First-principles data

r2SCAN+rVV10 gives SrAlSnTaO6 [R3m] an atomic volume of 12 A^3/atom.
r²SCAN predicts that lithium magnesium germanate [P2/c] has an εs of 15.